Simulation summary

formula; symmetry; system; theory; remark; result
ordered W0.5Mo0.5N; Pmm2; uniaxially strained by -0.75% along [010]; SevenNet-l3i5 (machine-learned potential); without LO-TO splitting; highest phonon wavenumber at q = 0 (without LO–TO splitting) 528 cm-1
Fe13Sn3; Pm-3m; -; WC; doubtful: it includes the strain energy of another functional's geometry; formation enthalpy 0.05 eV/atom
ordered LiTa0.5Nb0.5O3; R3; uniaxially strained by +2% along [0001]; PET-OMAD-S (machine-learned potential); -; average volume per atom 10.6 A^3/atom
ZrTa3Si4; Pmm2; -; DFT (PBE); -; average volume per atom 16.6 A^3/atom